the reaction HfHCp(NH)Cl* → HfHCpCl* + NH* on Hf/N-terminated HfN(100) / optB88-vdW//rev-vdW-DF2 (remark: the same calculation in rev-vdW-DF2 missed its lab check) / activation barrier from the adsorbed reactant: 1.69 eV
RuH2(PF3)4* dissociation into RuH2(PF3)3* and PF3* on O-precovered Ru(0001) (7.5 O/nm²), simulation cell of 1.59 nm² in the surface plane / r²SCAN+rVV10//rev-vdW-DF2 (remark: the same calculation in rev-vdW-DF2 missed its lab check on clean surfaces' barriers; an adsorbed state may be short-lived; it may split as it lands; an earlier saddle may be higher; further bonds break past the saddle) / activation barrier from the adsorbed reactant: 0.26 eV
HCOOH* → HCO* + OH* on iridium(111) with a preadsorbed acac layer of 1.9 acac per nm², 1.61 nm² cell, acac: acetylacetonate / RPBE//rev-vdW-DF2 / activation barrier from the adsorbed reactant: 0.54 eV / reverse activation barrier from the separately adsorbed products: 0.38 eV
dissociation of adsorbed CH3C(O)CHCCH2 into adsorbed CH2CCHC(CH2)O and H on the Al/Ru-terminated RuAl(110) surface / optB88-vdW//rev-vdW-DF2 (remark: the same calculation in rev-vdW-DF2 missed its lab check) / activation barrier from the adsorbed reactant: 0.59 eV / energy of the transition state relative to the gas-phase reactant: -2.58 eV
Si3H8* → SiH3SiHSiH3* + H* on Cl-precovered, Si-terminated tetragonal MoSi2(112) (8.1 Cl/nm²), simulation cell of 1.24 nm² in the surface plane / r²SCAN+rVV10//rev-vdW-DF2 (remark: the same calculation in rev-vdW-DF2 missed its lab check on clean surfaces' barriers; the surface itself rearranges; the layer has a lower arrangement that the search missed; the layer rearranges into a higher form than its reference, and a lower one may exist; may include a further rebuilding of the surface) / activation barrier from the adsorbed reactant: 2.03 eV
dissociation of adsorbed SiH3CH3 into adsorbed SiH2CH3 and H on the Si-terminated C54-TiSi2(111) surface precovered with 1.7 C6H6/nm², simulation cell of 1.82 nm² in the surface plane / r²SCAN+rVV10//rev-vdW-DF2 (remark: the same calculation in rev-vdW-DF2 missed its lab check on clean surfaces' barriers; an adsorbed state may be short-lived) / activation barrier from the adsorbed reactant: 0.06 eV
reaction Rh(MeCp)(chd)* → Rh(cyclo[CH2CHCHCHCHCH])(MeCp)* + H* on Rh(211) precovered with 7.9 O per nm², 1.78 nm² cell, chd: 1,3-cyclohexadiene / RPBE//rev-vdW-DF2 (remark: the layer rearranges into a higher form than its reference, and a lower one may exist; an adsorbate's ring lies on the surface, and has nearly left its metal; the surface itself rearranges; the reactant is unbound in this method, so this means little) / activation barrier from the adsorbed reactant: 1.85 eV
SiHCl3* → SiCl3* + H* on O-precovered, Si-terminated tetragonal WSi2(112) (12.9 O/nm²), simulation cell of 1.24 nm² in the surface plane / r²SCAN+rVV10//rev-vdW-DF2 (remark: the same calculation in rev-vdW-DF2 missed its lab check on clean surfaces' barriers; the surface itself rearranges; may include a further rebuilding of the surface) / activation barrier from the adsorbed reactant: 1.25 eV / reverse activation barrier from the separately adsorbed products: 1.72 eV / energy of the transition state relative to the gas-phase reactant: 0.69 eV / energy of the transition state less that on the clean surface, both relative to the gas: 0.58 eV
the reaction CH3C(CH2)OH* → CH3C(CH)OH* + H* on Pt(111) / rev-vdW-DF2 (remark: this method missed its lab check) / activation barrier from the adsorbed reactant: 0.67 eV / energy of the transition state relative to the gas-phase reactant: -0.84 eV
the reaction Ir(C2H4)2(Cp)* → Ir(C2H4)(Cp)* + C2H4* on Si-terminated IrSi(011) (axes b < a < c) / rev-vdW-DF2 (remark: this method missed its lab check; the saddle has no imaginary mode on a rigid slab) / activation barrier from the adsorbed reactant: 0.81 eV / energy of the transition state relative to the gas-phase reactant: -0.99 eV
the reaction MoO(acac)* → MoO* + acac* on Mo(321), acac: acetylacetonate / optB88-vdW//rev-vdW-DF2 (remark: the same calculation in rev-vdW-DF2 missed its lab check) / activation barrier from the adsorbed reactant: 0.54 eV
H loss from adsorbed SiH2Cl2 to give SiHCl2* and H* on the Ni/Si termination of NiSi(111) after preadsorption of 2.6 PF3/nm², simulation cell of 1.16 nm² in the surface plane / r²SCAN+rVV10//rev-vdW-DF2 (remark: the same calculation in rev-vdW-DF2 missed its lab check on clean surfaces' barriers; the barrier may be too high, as the path starts above the reactants' lowest state; the layer rearranges into a higher form than its reference, and a lower one may exist) / activation barrier from the adsorbed reactant: 0.62 eV / reverse activation barrier from the separately adsorbed products: 2.17 eV / energy of the transition state relative to the gas-phase reactant: 0.19 eV
reaction Al(C2H5)(Cp)* → Al(Cp)* + C2H5* on Al-terminated Ni2Al3(10-11) / rev-vdW-DF2 (remark: this method missed its lab check; an adsorbate's ring lies on the surface, and has nearly left its metal; the barrier may be far too high, as the path may not begin at the reactant's lowest pose) / activation barrier from the adsorbed reactant: 0.70 eV
Co(CO)3(NO)* → Co(CO)3* + NO* on CO-precovered (3.4 nm⁻²) Co/Si-terminated CoSi(100), simulation cell of 1.17 nm² in the surface plane / RPBE//rev-vdW-DF2 (remark: an adsorbed state may be short-lived; it may split as it lands; the barrier may be too high, as the path starts above the reactants' lowest state) / activation barrier from the adsorbed reactant: 0.48 eV
bond scission of adsorbed WO(C2H5)F3 that gives WO(C2H4)F3* and H* on tungsten (110) / RPBE//rev-vdW-DF2 / activation barrier from the adsorbed reactant: 0.80 eV
splitting of AlH(CH3)2* into AlH(CH3)* and CH3* on the aluminum-terminated (001) face of theta-CuAl2 after preadsorption of 9.6 chlorine atoms per square nanometer, simulation cell of 1.46 nm² in the surface plane / optB88-vdW//rev-vdW-DF2 (remark: the same calculation in rev-vdW-DF2 missed its lab check on clean surfaces' barriers; the surface itself rearranges; the layer rearranges into a higher form than its reference, and a lower one may exist; the layer has a lower arrangement that the search missed; the barrier may be too high, as the path starts above the reactants' lowest state; may include a further rebuilding of the surface) / activation barrier from the adsorbed reactant: 1.36 eV
reaction SiHCl3* → SiHCl2* + Cl* on Si-terminated Mo3Si(110) precovered with 3.7 PF3 per nm², simulation cell of 1.35 nm² in the surface plane / rev-vdW-DF2 (remark: this method missed its lab check on clean surfaces' barriers; a lower path, on which other bonds change too, may exist) / activation barrier from the adsorbed reactant: 0.66 eV / reverse activation barrier from the separately adsorbed products: 1.10 eV
reaction ZrBr2* → ZrBr* + Br* on Al-terminated D023-ZrAl3(110) / RPBE//rev-vdW-DF2 (remark: the saddle has no imaginary mode on a rigid slab) / activation barrier from the adsorbed reactant: 0.53 eV
the reaction AlH3(N(CH3)3)* → AlH3* + N(CH3)3* on Al/Sc-terminated Al3Sc(111) precovered with 2.5 acac per nm², 2.03 nm² cell, acac: acetylacetonate / rev-vdW-DF2 (remark: this method missed its lab check on clean surfaces' barriers; it may split as it lands; the barrier may be too high, as the path starts above the reactants' lowest state) / activation barrier from the adsorbed reactant: 1.34 eV
the reaction Ni(CH3N(CH3)CH2CHN(CH3)CH3)Cl2* → NiCl2* + CH3N(CH3)CH2CHN(CH3)CH3* on Ni(111) / rev-vdW-DF2 (remark: this method missed its lab check; the barrier may be far too high, as the path may not begin at the reactant's lowest pose) / activation barrier from the adsorbed reactant: 0.97 eV
the reaction SiH3CH3* → SiH2CH3* + H* on Si-terminated TaSi2(10-12) precovered with 7.9 Br per nm², 1.53 nm² cell / r²SCAN+rVV10//rev-vdW-DF2 (remark: the same calculation in rev-vdW-DF2 missed its lab check on clean surfaces' barriers; the surface itself rearranges; an adsorbed state may be short-lived; the layer has a lower arrangement that the search missed; the layer rearranges into a higher form than its reference, and a lower one may exist; may include a further rebuilding of the surface; only an estimate, as no saddle converged) / activation barrier from the adsorbed reactant: 1.23 eV
the reaction Al(CH3CH(CH2)CH3)2(Cp)* → Al(CH3CH(CH2)CH3)(Cp)* + CH3CH(CH2)CH3* on Al/Ir-terminated IrAl(110) / rev-vdW-DF2 (remark: this method missed its lab check; an adsorbate's ring lies on the surface, and has nearly left its metal) / activation barrier from the adsorbed reactant: 0.44 eV
dissociation of adsorbed CH2CHNH2 into CHCHNH2* and H* on Al-terminated NiAl(100) / optB88-vdW//rev-vdW-DF2 (remark: the same calculation in rev-vdW-DF2 missed its lab check) / activation barrier from the adsorbed reactant: 1.30 eV / energy of the transition state relative to the gas-phase reactant: -1.34 eV
SiH2Cl2* → SiHCl2* + H* on Si-terminated RhSi(011) (MnP type, b < a < c) with 8.8 Cl nm⁻² preadsorbed, simulation cell of 1.58 nm² in the surface plane / optB88-vdW//rev-vdW-DF2 (remark: the same calculation in rev-vdW-DF2 missed its lab check on clean surfaces' barriers) / activation barrier from the adsorbed reactant: 0.95 eV / energy of the transition state relative to the gas-phase reactant: 0.51 eV
the reaction SiH3N(CH3)2* → N(CH3)2* + SiH3* on Ni-terminated δ-Ni2Si(100) (axes b < a < c) precovered with 5.7 Cl per nm², 1.05 nm² cell / r²SCAN+rVV10//rev-vdW-DF2 (remark: the same calculation in rev-vdW-DF2 missed its lab check on clean surfaces' barriers; the layer rearranges into a higher form than its reference, and a lower one may exist; it may split as it lands) / activation barrier from the adsorbed reactant: 0.70 eV
the reaction Co(CH2CHCH2)(CO)3* → Co(CO)3* + CH2CHCH2* on Si-terminated CoSi2(111) precovered with 16.1 Si per nm², 1.49 nm² cell / r²SCAN+rVV10//rev-vdW-DF2 (remark: the same calculation in rev-vdW-DF2 missed its lab check on clean surfaces' barriers) / activation barrier from the adsorbed reactant: 1.36 eV / energy of the transition state relative to the gas-phase reactant: 0.14 eV